Calculated properties

At the DFT (r2SCAN) level, an O atom (bonded to 1 In and 2 Ga; to 2 In and 2 Ga without the defect; 3.57 Å from the defect) at an O vacancy holding one H (charge -1; as H on metal; the missing O was bonded to 1 In and 2 Ga; nearest metals In at 1.8 Å, Ga at 1.8 Å, Ga at 2.4 Å, Ga at 3.2 Å and Ga at 3.3 Å) in amorphous indium gallium zinc oxide with an atomic ratio of In:Ga:Zn = 1:4:1 (remark: such values missed their lab check; a learned potential made the glass; metals trap two of the electrons, and in HSE06 such forms are almost never as stable as charge +1) shows a NQCC C_Q for ¹⁷O of 3.22 MHz and an asymmetry parameter η of the electric field gradient tensor of 0.46.

At the DD-r2SCAN level, carbon on the aluminum site in wurtzite AlN (spin magnetic moments of 1 and 0 μB in charge states -2 and -3, respectively, metastable in charge state -2) (remark: one charge is never the lowest (negative U); such values missed their lab check) shows a vertical PL energy, conduction band electron captured by the defect at q = -2 of 0.32 eV, a vertical defect-to-conduction-band transition energy, initial charge -3 of 2.47 eV, a vertical emission energy for radiative hole capture at charge state -3 of 4.17 eV and a vertical photoionization energy for hole emission from charge state -2 of 6.32 eV.

At the r2SCAN on r2SCAN+rVV10 geometries level, a surface Zn atom (bonded to 4 O, and to Cl of the adsorbate; 1.0 Å below the adsorbate-free surface's top heavy atom) beside intact adsorbed BCl3 on hydroxylated wurtzite ZnO(0001), with 5.6 bridging OH per nm² (coverage 0.92 per nm²) (remark: the slab has an unscreened polarization field; at best metastable, as a reacted form is lower; a bond of the surface opens) shows a ground-state q_Bader(Zn) of 1.35 e and a Bader charge on Zn in the core-hole state, including the charge of the hole of 1.92 e.

According to DFT (PBEsol), the Pd monomer at an A step (square microfacet) on Al(111) (remark: the same calculation in r2SCAN+rVV10 missed its lab check on barriers; the adatom is metastable, as it's lower once it enters or rearranges the surface) has a hop barrier on the terrace at the top of the step of 0.065 eV, an activation energy for adatom hopping along the foot of the step of 0.620 eV, a step-down diffusion barrier via the hopping mechanism, relative to the upper-edge site of 0.868 eV, an Ehrlich–Schwoebel barrier for hopping (step-descent saddle energy minus terrace saddle energy) of 0.637 eV, an exchange barrier for interlayer transport down the step, measured from the upper-edge site of 0.022 eV and a ΔEES for the exchange mechanism, ETS(descent) − ETS(terrace) of -0.209 eV.

At the DD-r2SCAN level, sulfur on the nitrogen site adjacent to fluorine on the nitrogen site in wurtzite GaN (lowest formation energy configuration for each q) (remark: the pair may not be bound; not checked against measurements) shows a lowest eigenvalue of the elastic dipole tensor in charge state +3, with the Fermi level at the VBM (positive for lattice expansion) of 18.6 eV, an intermediate principal component of the defect elastic dipole in charge state +3, Fermi energy at the valence-band maximum, positive for a defect that expands the host of 29.8 eV and a highest principal component of the elastic dipole tensor, P_max (charge state +3, Fermi level at the valence band maximum, positive for expansion of the host) of 30.0 eV.

According to LAK ΔSCF on r2SCAN geometries, an O atom (of a hydroxyl; neighbours Zn at 2.05 Å (which has 4 O), Zn at 2.10 Å (5 O), In at 2.30 Å (6 O); H at 0.969 Å; 0.97 Å from the defect) at interstitial H (charge +1; as a hydroxyl; nearest metals Zn at 2.4 Å, Zn at 2.5 Å, Zn at 2.6 Å, Zn at 2.7 Å and In at 2.7 Å) in amorphous In-Zn mixed oxide with a molar In-to-Zn ratio of 1:2 (remark: a learned potential made the glass; without the cell's charged background, about 0.2 eV higher per unit of positive charge) has an O 1s XPS binding energy shift vs. the mean over O atoms in the defect-free film of 2.17 eV.

At the DD-PBE0 on HSE06 geometries level, an interstitial hydrogen atom adjacent to titanium on the hafnium site in ferroelectric orthorhombic HfO2 (charge +2, spin 1/2, about C1 symmetry, nucleus: Ti with 7 O at 1.89 to 2.43 Å and 1 H at 2.33 Å, part of the defect, 2.07 Å from the atom with the most spin) (remark: transition-metal guests' couplings missed their lab check; the electron may be partly the host's own; the orbital term is left out, and may be large) shows an A_dip(⁴⁷Ti) (A∥ = A_iso + 2A_dip) of 0.23 MHz.

At the rev-vdW-DF2//r2SCAN+rVV10 level, the removal of one surface atom as IrO3(g) on initially bare Ir(100), after adsorbing 3.4 O per nm² (1.18 nm² cell) (remark: not checked against measurements; an upper bound) shows a ΔE_removal at the most favorable site found, with any ligands drawn from the surface of 6.46 eV.

At the TASK level, interstitial-type O defect near the boundary of non-crystalline Al2O3 on non-crystalline In3GaZn2O8 (interface 1, 2.2 Å into a-Al2O3, bonds to 1 Al + 1 In + 1 O (q = +2) and to 2 Al + 1 In (q = -2)) (remark: one site in one model; the same calculation in HSE06 missed its lab check) shows a U_eff (q = +1) of 1.60 eV.

At the r2SCAN+rVV10 level, H-covered GaAs(110) at a coverage of 11.8 H atoms/nm², starting from the clean surface (1.35 nm² surface cell) (remark: a rebuilt layer, which a real surface needn't reach) shows an initial mean Bader charge on lifted surface Ga with 2 bonds to added H of 0.68 e, a ⟨q_Bader⟩ after modification, lifted surface Ga bonded to 2 added H of 0.99 e, a mean interatomic distance r(Ga–As) in the unmodified structure for back bonds that remain intact when surface Ga binds 2 added H and is lifted of 2.417 Å and a mean interatomic distance r(Ga–As) in the modified structure for intact back bonds of outward-displaced surface Ga coordinated by 2 added H of 2.515 Å.

According to r2SCAN on HSE06 geometries, an interstitial fluorine atom adjacent to chlorine on the oxygen site in m-ZrO2 (charge +1, spin 1/2, on the O site with 3 Zr at a mean 2.09 Å, about C1 symmetry, nucleus: Zr with 7 O at 2.06 to 2.26 Å, 2.26 Å from the atom with the most spin) (remark: this charge is never the stable one; the isotropic part is numerically unsure by about 3 MHz; the isotropic part lacks core polarization; in a test radical the isotropic part was over 25% off the all-electron value) has a ⁹¹Zr isotropic hyperfine coupling constant of 7.26 MHz.

At the hybrid DFT (HSE06) level, silicon on the aluminum site adjacent to gallium on the aluminum site in θ-Al2O3 (C2/m) (charge 0, spin 1/2, on the Al site with 4 O at a mean 1.77 Å and the Al site with 4 O at a mean 1.77 Å, about C1 symmetry, nucleus: O with 1 Si at 1.72 Å and 3 Al at 1.99 to 2.13 Å, 1.72 Å from the atom with the most spin) (remark: this charge is never the stable one) shows an isotropic ¹⁷O hyperfine constant A_iso of -84.2 MHz, an anisotropic ¹⁷O hyperfine coupling constant b (A∥ = a + 2b) of -7.20 MHz, a ¹⁷O quadrupole coupling constant of -3.40 MHz, a ηQ of 0.17, a net unpaired spin inside the atomic Voronoi polyhedron of 0.061 electrons and a PAW-sphere s spin population of the atom of 0.009 electrons.

According to HSE06 on r2SCAN geometries, GaP (F-43m) with Mg on 6.25% of the Ga sites (1.5×10²¹ cm⁻³) (periodic array of neutral dopants, at the undoped r2SCAN lattice, no spin-orbit coupling) (remark: not checked against measurements) has a band velocity at the Fermi surface normalized to the undoped band's (corrected for the dopant array's band folding) of 0.93, a spectral weight retained by the unfolded band at EF of 86 %, a site-projected band weight on Mg (Fermi surface) of 1.2 % and a contribution of the replaced host atom to the band at the Fermi surface before doping of 1.8 %.

According to HISS, nickel on the yttrium site in cubic Y2O3 (6-fold O-coordinated Y site, mean distance 2.28 Å, total magnetic moment 0 μB for q = +1 and 1 μB for q = 0) (remark: a lower electronic state was found; the host also self-traps holes; such values missed their lab check) has a vertical photoionization energy for hole emission from charge state +1 of 2.78 eV.

According to TASK on r2SCAN geometries, AlP (F-43m) with Ge on 1.56% of the P sites (3.8×10²⁰ cm⁻³) (periodic array of neutral dopants, at the undoped r2SCAN lattice, site symmetry 3m, no spin-orbit coupling) (remark: not checked against measurements; another form is close in energy, and other methods may prefer it; the valence band edge is ill-defined) has a calculated mean energy of the second-lowest minority-spin Ge p level in the gap (above the valence band edge) of 0.80 eV, a calculated bottom of the second-lowest minority-spin Ge p level in the gap (above the valence band edge) of 0.70 eV, a calculated top of the second-lowest minority-spin Ge p level in the gap (above the valence band edge) of 0.94 eV, a filling of the second-lowest minority-spin Ge p level in the gap of 0.0 % and a share on Ge of the second-lowest minority-spin Ge p level in the gap of 40 %.

According to DFT (r2SCAN), rhodium on the aluminum site in Ru-Al compound RuAl (Pm-3m) has a Rh Bader charge of -0.25 e, a magnetic moment on the Rh atom of 0.43 μB, a closest Rh-Ru contact of 2.60 Å and a closest Rh-Al contact of 2.98 Å.

According to r2SCAN+rVV10, an unsupported 4-cation-layer (100) slab cleaved from ferroelectric o-Hf0.5Zr0.5O2 (Pca21) (polarization along c, alternating Hf and Zr planes, 2 O per 26 Å² cell on each surface replaced by 2 F each) (remark: not checked against measurements; the bare film is only metastable) has a reaction energy relative to the bare film per O replaced by 2 F, consuming HF and releasing H2O (negative if favorable) of -2.323 eV and a change in ionization potential relative to the bare film (from the bulk VBM, averaged over both surfaces) of 1.62 eV.

According to HISS, carbon on the silicon site in β-Si3N4 (P63/m) (spin magnetic moments of 1 and 0 μB in charge states +1 and 0, respectively) (remark: one vibration describes it poorly; such values missed their lab check) has an energy of the effective phonon mode at charge +1, 1D configuration coordinate for the +1/0 transition of 44 meV, a Huang–Rhys factor for lattice relaxation after the charge-state change +1 → 0, evaluated in charge state 0 of 22, an energy of the effective phonon mode at charge 0, 1D configuration coordinate for the +1/0 transition of 76 meV and a spectral width of the emission at T = 0 K (e⁻ capture, initial q = +1) of 0.44 eV.

According to PBEsol on HSE06 geometries, Au on Si's site next to Te on Si's site in diamond cubic Si (Fd-3m) (charge +1, spin 1, about C3v symmetry, nucleus: Si with 4 Si at 2.35 to 2.36 Å, 7.71 Å from the atom with the most spin, mean of 6 alike) (remark: the ground state is unsure; the isotropic part lacks core polarization) has a ²⁹Si isotropic hyperfine coupling constant of -3.51 MHz and an axial component b of the ²⁹Si hyperfine tensor (A∥ = a + 2b) of -1.15 MHz.

According to rev-vdW-DF2, the band of the O-H stretch of weakly hydrogen-bonded OH bonded to Si (one mode per cell) at the reacting site after the step O-HfI3* + H → O-HfI2* + HI (earlier: HfI4 binds at O-H and loses I as HI) on α-cristobalite SiO2(101) with 4.9 single silanols per nm² (1.6 nm² cell) (remark: such values missed their lab check in r2SCAN+rVV10; the product may have lower forms) has a harmonic vibrational wavenumber ν̃ of 3405 cm⁻¹.

At the r2SCAN on r2SCAN+rVV10 geometries level, an unsupported 6-cation-layer (010) slab cleaved from ferroelectric o-ZrO2 (Pca21) (c-polar, 2×1 surface cell (54 Å²), clean faces, 2 Y_Zr + 1 V_O, in the middle of the film) (remark: not checked against measurements; the doped film is only metastable; includes a rearrangement of a face) shows an energy of solution of cubic bixbyite Y2O3 with formation of monoclinic ZrO2 of -0.190 eV per Y and an absolute value of the change in the vacuum potential jump on dopant incorporation of 0.12 eV.

At the PBEsol on HSE06 geometries level, magnesium on the zinc site adjacent to lithium on the zinc site in indium gallium zinc oxide (InGaZnO4) (P2/m) (Ga and Zn ordered in rows, charge 0, spin 1/2, about C1 symmetry, nucleus: In with 6 O at 2.14 to 2.26 Å, 3.11 Å from the atom with the most spin) shows a ¹¹⁵In nuclear quadrupole coupling constant of 203 MHz and a net unpaired spin inside the atomic Voronoi polyhedron of -0.002 electrons.

According to r2SCAN+rVV10//rev-vdW-DF2, the reaction SiH4* → SiH3* + H* on Si-terminated NiSi2(111) precovered with 7.8 Cl per nm² (1.15 nm² cell) (remark: the same calculation in rev-vdW-DF2 missed its lab check on clean surfaces' barriers; the surface itself rearranges; the layer rearranges into a higher form than its reference, and a lower one may exist) has an Ea from the adsorbed reactant of 1.85 eV, an activation energy of the reverse reaction from the separately adsorbed products of 0.84 eV, a transition-state energy referenced to the vapour-phase reactant of 1.70 eV and a ΔΔE_TS (covered − clean, each vs. gas phase) of 1.14 eV.

At the r2SCAN+rVV10 on rescaled rev-vdW-DF2 geometries level, subsurface interstitial S under the Si-terminated PtSi(011) surface (axes b < a < c, 1.3 S atoms/nm², most stable site up to 2.37 Å deep) (remark: the same calculation in rev-vdW-DF2 missed its lab check on pure metals; a host atom moved far off its site; metastable, as a structure with a displaced host atom lies lower) shows an absorption energy E_abs (S from gaseous H2S minus H2, negative values exothermic) of 3.31 eV and an energy with respect to surface-adsorbed S of 4.34 eV.